DFT results

HSE06@PBE run on Bi2SnTe4, free-standing 2D crystal finished: VBM depth below vacuum = 5.11 eV
SCAN run on ordered GaTe0.5Se0.25S0.25, free-standing 2D crystal, +1.2% in-plane biaxial strain (remark: doubtful) finished: VBM depth below vacuum = 5.68 eV
HSE run on tin(II) iodide (SnI2), free-standing 2D crystal, cell parameters taken from PbI2 finished: VBM depth below vacuum = 6.64 eV
GGA-PBEsol run on ordered Hf0.5Ti0.5NCl, free-standing 2D crystal, cell parameters taken from HfZrN2Cl2 (remark: doubtful) finished: VBM depth below vacuum = 7.10 eV
HSE06@PBE run on ordered As2S1.5Te1.5, free-standing 2D crystal finished: VBM depth below vacuum = 4.91 eV
LDA run on Br2CuLi, free-standing 2D crystal, uniaxial strain of -0.5% in the sheet plane, transverse to the shortest primitive vector (remark: doubtful: the reference from which the result counts may be unsound) finished: VBM depth below vacuum = 5.69 eV
GGA-PBEsol run on HfI2Te2, free-standing 2D crystal finished: VBM depth below vacuum = 5.27 eV
rSCAN run on BiSc3Se3Te3, free-standing 2D crystal (remark: doubtful) finished: VBM depth below vacuum = 6.32 eV
GGA-PBEsol run on Bi2As2SeTe5, sheet, on the lattice of Bi2Sb2SeTe5 (remark: doubtful) finished: VBM depth below vacuum = 5.06 eV
r2SCAN+D3(BJ) run on GaSSeTl, free-standing 2D crystal (remark: doubtful) finished: VBM depth below vacuum = 6.09 eV
WC run on In2SeS, sheet finished: VBM depth below vacuum = 6.16 eV
r²SCAN run on Ga6SSe2Te3, free-standing 2D crystal, +3% uniaxial strain along the shortest lattice vector (remark: doubtful) finished: VBM depth below vacuum = 5.75 eV
GGA-PBEsol run on Bi3SbTe6, sheet, -1.5% biaxial strain in its plane finished: VBM depth below vacuum = 5.10 eV
MS2 run on GeI2LaY, free-standing 2D crystal (remark: doubtful) finished: VBM depth below vacuum = 4.61 eV
PBE+D3(BJ) run on gallium selenide (GaSe), free-standing 2D crystal, cell parameters taken from GaTe finished: VBM depth below vacuum = 5.70 eV
RPBE run on SSeSn, free-standing 2D crystal finished: VBM depth below vacuum = 6.20 eV